DFT results

bilayer Ti2PTe2; r2SCAN+rVV10; normal stiffness: 47.8 GPa/nm; shear stiffness: 15.6 GPa/nm; gap between the layers' outermost nuclei: 3.43 Å
ZrS3 bilayer; r2SCAN+rVV10; normal stiffness: 62.6 GPa/nm; shear stiffness: 18.4 GPa/nm; gap between the layers' outermost nuclei: 3.03 Å
NiTeSe bilayer; r2SCAN+rVV10; normal stiffness: 125 GPa/nm; shear stiffness: 24.8 GPa/nm; gap between the layers' outermost nuclei: 2.58 Å
PbF4 bilayer; r2SCAN+rVV10 (remark: this method failed a lab check: normal stiffness); normal stiffness: 108 GPa/nm
NbSe2 bilayer; r2SCAN+rVV10; normal stiffness: 72.0 GPa/nm; shear stiffness: 22.8 GPa/nm; gap between the layers' outermost nuclei: 3.03 Å
bilayer 3R-MoS2; r2SCAN+rVV10; normal stiffness: 68.2 GPa/nm; shear stiffness: 24.2 GPa/nm; gap between the layers' outermost nuclei: 3.11 Å
InSb2S4Cl bilayer; r2SCAN+rVV10 (remark: this method failed a lab check: normal stiffness); normal stiffness: 87.8 GPa/nm
ScPS4 bilayer; r2SCAN+rVV10; normal stiffness: 42.0 GPa/nm; shear stiffness: 13.4 GPa/nm; gap between the layers' outermost nuclei: 1.79 Å
VNi2Te3 bilayer; r2SCAN+rVV10; normal stiffness: 54.2 GPa/nm; shear stiffness: 15.9 GPa/nm; gap between the layers' outermost nuclei: 3.16 Å
HfTe3 bilayer; r2SCAN+rVV10; normal stiffness: 54.8 GPa/nm; shear stiffness: 14.3 GPa/nm; gap between the layers' outermost nuclei: 3.34 Å
bilayer SiP2S6; r2SCAN+rVV10; normal stiffness: 58.3 GPa/nm; shear stiffness: 12.2 GPa/nm; gap between the layers' outermost nuclei: 3.25 Å
LuCl(OH)2 homobilayer (parent space group 62); r2SCAN+rVV10 (remark: this method failed a lab check: normal stiffness); normal stiffness: 165 GPa/nm
Ca3Cu2O4Br2 bilayer; r2SCAN+rVV10 (remark: this method failed a lab check: normal stiffness); normal stiffness: 35.5 GPa/nm
bilayer BiOBr; r2SCAN+rVV10 (remark: this method failed a lab check: normal stiffness); normal stiffness: 40.4 GPa/nm
TaSe2 bilayer; r2SCAN+rVV10; normal stiffness: 67.2 GPa/nm; shear stiffness: 21.8 GPa/nm; gap between the layers' outermost nuclei: 3.10 Å
MoSe2 bilayer; r2SCAN+rVV10; normal stiffness: 70.4 GPa/nm; shear stiffness: 23.6 GPa/nm; gap between the layers' outermost nuclei: 3.24 Å